Computed values

crystal, case, functional, remark, highest harmonic wavenumber of H [cm-1], Bader charge of H [e]
an O vacancy holding one H in amorphous Sn-Zn oxide (Sn:Zn = 2:1), "charge -1, with H bonded to Sn at 1.75 Å, Sn at 2.33 Å, and 2.44 Å from the nearest O", r2SCAN, a learned potential made the glass; this method's wavenumbers just missed their lab check, 1633, -0.44
"hydrogen-occupied oxygen vacancy (one H) in a-Ga-Sn-Zn-O, metal atomic ratio Ga:Sn:Zn = 1:2:4", "charge +1, H coordinated by Ga at 1.59 Å and Zn at 1.89 Å, nearest-neighbour O of H at 2.46 Å", r2SCAN, a learned potential made the glass; this method's wavenumbers just missed their lab check, 1884, -0.45
an O vacancy holding one H in amorphous In-Zn oxide (In:Zn = 1:3), "charge -1, with H bonded to Zn at 1.64 Å, In at 2.07 Å, and 2.49 Å from the nearest O", r2SCAN, a learned potential made the glass; this method's wavenumbers just missed their lab check, 1465, -0.48
interstitial hydrogen in amorphous indium tin zinc oxide (In:Sn:Zn = 4:1:1), "charge -1, H coordinated by Zn at 1.66 Å and In at 1.85 Å, nearest-neighbour O of H at 2.51 Å", r2SCAN, a learned potential made the glass; this method's wavenumbers just missed their lab check, 1803, -0.44